Within DFT (PBEsol), Zr$_{3}$TiSe$_{4}$ in #43 (remark: doubtful: the cells may differ in a second way, such as a distortion that only some of them made, so their differences needn't come from the stated change) is found to have a TiSe–ZrSe mixing energy (Pnma endmembers as reference) of 24.95 meV/atom.